[HSE06 with spin–orbit coupling] AgInSeTe [#24]: Seebeck tensor component S_aa at 600 K without doping = -499 μV K⁻¹, Seebeck tensor component S_aa at 900 K without doping = -332 μV K⁻¹, undoped b-axis Seebeck coefficient at 600 K = -488 μV K⁻¹, undoped b-axis Seebeck coefficient at 900 K = -320 μV K⁻¹, Seebeck tensor component S_cc at 600 K without doping = -504 μV K⁻¹, Seebeck tensor component S_cc at 900 K without doping = -338 μV K⁻¹